Computed values

DFT-HSE06 gives Zr3TiAs4 (11-20) in P3m1 (3.7 Å thick layer) a density of states within about 0.2 eV of the Fermi energy of 0.345 states/eV per atom.

vdW-DF2 gives a slab cut parallel to the (001) plane of Cr3Co (t_film ≈ 8 Å, surface ∥ parent {110}_cubic) (remark: doubtful) a density of states within about 0.2 eV of the Fermi energy of 1.263 states/eV per atom, a spin polarization near the Fermi level of 25.75 % and a largest atomic spin magnetic moment of 1.039 μB.

HISS gives Sc6PAs5 (010) in C2/m (11.4 Å thick layer) a density of states within about 0.2 eV of the Fermi energy of 0.087 states/eV per atom.

optPBE-vdW gives Zr2MoGe2 (101) in P4/mbm (9.9 Å thick layer) a density of states within about 0.2 eV of the Fermi energy of 0.661 states/eV per atom.

DFT-HSE06 gives Ti5Pd (110) in P4/mmm (8.2 Å thick layer) a density of states within about 0.2 eV of the Fermi energy of 0.604 states/eV per atom.

DFT-r2SCAN predicts that Ti4InSnC2 (11-20) in P-6m2 (4.7 Å thick layer) has a density of states within about 0.2 eV of the Fermi energy of 0.687 states/eV per atom.

r²SCAN+SOC predicts that the (110) surface of PtAu3 in Pmmm (11.6 Å film) has a density of states within about 0.2 eV of the Fermi energy of 0.392 states/eV per atom.

DFT-r2SCAN predicts that Hf2Zr3Rh3 (100) in Immm (8.5 Å thick layer) has a density of states within about 0.2 eV of the Fermi energy of 0.739 states/eV per atom.

DFT-PBEsol predicts that a slab cut parallel to the (110) plane of IrNiCuAl (≈8 Å thick, Al → Co substitution at the outermost Al sites) has a density of states within about 0.2 eV of the Fermi energy of 0.960 states/eV per atom, a spin polarization near the Fermi level of -42.54 % and a largest atomic spin magnetic moment of 1.924 μB.

DFT-r2SCAN predicts that Hf2CSb in R-3m has a density of states within about 0.2 eV of the Fermi energy of 0.462 states/eV per atom and an avg. Fermi velocity vF of 5.556 10⁵ m/s.

WC gives a slab cut parallel to the (10-10) plane of BaSr2Au6 (t_film ≈ 7 Å, surface ∥ parent {11-20}_hex, Pt replacing the outermost Au) a density of states within about 0.2 eV of the Fermi energy of 0.759 states/eV per atom.

DFT-HSE06 gives YPt3As in I4mm a density of states within about 0.2 eV of the Fermi energy of 0.326 states/eV per atom.

DFT-PBEsol predicts that a (100) film of CuNb2O6 (about 11 Å thick (on the ordered crystal's own axes), with Se for the outermost O) has a density of states within about 0.2 eV of the Fermi energy of 0.185 states/eV per atom and a spin polarization near the Fermi level of -31.00 %.

DFT-PBEsol gives the (100) surface of FrGaP in Immm (5.8 Å film) a density of states within about 0.2 eV of the Fermi energy of 0.567 states/eV per atom.

OFR2 gives MgAg3Ga3 (0001) in R-3 (10.4 Å thick layer) (remark: doubtful) a density of states within about 0.2 eV of the Fermi energy of 0.333 states/eV per atom.

DFT-PBEsol predicts that the (001) surface of MgAuAg3 in Cmcm (8.1 Å film) has a density of states within about 0.2 eV of the Fermi energy of 0.342 states/eV per atom.

DFT (LDA) predicts that Hf5MnRh4 in P4/mmm (remark: doubtful) has a density of states within about 0.2 eV of the Fermi energy of 0.764 states/eV per atom.

PBEsol+SOC gives the (11-20) surface of NdCuSi in P63/mmc (4.1 Å film) a density of states within about 0.2 eV of the Fermi energy of 2.034 states/eV per atom, a largest atomic spin magnetic moment of 3.012 μB and a maximum absolute m_orb over all atomic sites of 2.073 μB.

DFT-r2SCAN gives the (001) surface of Ni2Cu in I41/amd (5.2 Å film) a density of states within about 0.2 eV of the Fermi energy of 1.015 states/eV per atom, a spin polarization near the Fermi level of -73.13 % and a largest atomic spin magnetic moment of 0.751 μB.

DFT-r2SCAN predicts that Zr2S (11-20) in P-3m1 (3.5 Å thick layer) has a density of states within about 0.2 eV of the Fermi energy of 1.550 states/eV per atom.

HISS gives La3GaO (010) in C2/m (8.7 Å thick layer) a density of states within about 0.2 eV of the Fermi energy of 0.629 states/eV per atom.

SG4 gives Sr5Zn2 (001) in C2/c (8.1 Å thick layer) a density of states within about 0.2 eV of the Fermi energy of 1.085 states/eV per atom.

DFT-PBEsol gives MgPd2Cu in Fm-3m a density of states within about 0.2 eV of the Fermi energy of 0.181 states/eV per atom, an avg. Fermi velocity vF of 9.383 10⁵ m/s, a G_VRH of 53.73 GPa, a Young's modulus E in the Hill approximation of 143.1 GPa, a C11 of 174.5 GPa and a C12 of 125.3 GPa.

DFT-r2SCAN predicts that Fe2Co (001) in Fmmm (11.9 Å thick layer) has a density of states within about 0.2 eV of the Fermi energy of 0.553 states/eV per atom, a spin polarization near the Fermi level of -53.78 % and a largest atomic spin magnetic moment of 2.855 μB.